Relaxed structures from a DFT study of the aqueous cleavage of the Ge-Sn bond of GeH2(OH)-SnH3 (a cluster model of GeSn) by F⁻; 3 further explicit waters

They can include metastable forms and fragments. Learned potentials proposed many of the starting structures.

The reactants' complex (1 F, 1 Ge, 12 H, 4 O and 1 Sn atoms, charge -1, singlet), relaxed in B3LYP-D4 in a continuum of water:
19
pbc="F F F"
O -0.771 -1.856 0.12
Ge 1.048 -1.819 -0.035
Sn 1.995 0.522 0.665
F -1.866 -0.017 -1.332
O 0.086 0.682 -2.903
O -1.556 -0.384 2.364
O -1.765 1.771 0.539
H -1.199 -1.172 -0.474
H 1.394 -2.193 -1.495
H 1.495 -2.952 0.911
H 3.691 0.581 0.387
H 1.273 1.79 -0.243
H 1.716 0.835 2.329
H 0.73 1.091 -2.306
H -0.664 0.414 -2.303
H -1.647 0.453 1.857
H -1.27 -1.016 1.665
H -1.812 1.112 -0.213
H -0.88 2.158 0.466

The products' complex (1 F, 1 Ge, 12 H, 4 O and 1 Sn atoms, charge -1, singlet), relaxed in B3LYP-D4 in a continuum of water:
19
pbc="F F F"
O 1.141 0.387 -0.306
Ge 1.084 -0.473 1.32
Sn -1.308 2.909 0.089
F 2.942 0.181 1.56
O -0.951 -2.941 -0.983
O 0.566 -1.138 -2.534
O -0.693 -1.124 0.936
H 0.802 -0.559 -1.772
H 1.622 -1.909 1.405
H 0.669 0.391 2.523
H -0.02 3.142 1.188
H -2.426 4.201 0.254
H -0.724 2.881 -1.518
H -0.445 -3.715 -0.694
H -0.865 -2.28 -0.234
H 0.042 -1.852 -2.11
H 1.994 0.846 -0.367
H -2.117 1.442 0.441
H -1.314 -0.39 0.802

An intermediate (1 F, 1 Ge, 12 H, 4 O and 1 Sn atoms, charge -1, singlet), relaxed in B3LYP-D4 in a continuum of water:
19
pbc="F F F"
O 0.96 0.163 1.259
Ge 1.327 -1.474 0.58
Sn 1.305 2.391 -1.545
F 2.556 -1.921 1.892
O -2.648 -0.535 -0.057
O -1.563 0.499 2.22
O -0.209 -1.06 -1.134
H 1.111 0.877 0.596
H 2.279 -1.499 -0.608
H 0.275 -2.509 0.953
H 0.295 3.675 -2.293
H 2.619 2.629 -2.749
H 0.532 1.117 -2.581
H -3.131 -1.353 0.135
H -2.351 -0.194 0.826
H -0.622 0.378 1.931
H -1.655 -0.045 3.017
H 0.038 -0.269 -1.661
H -1.118 -0.87 -0.779
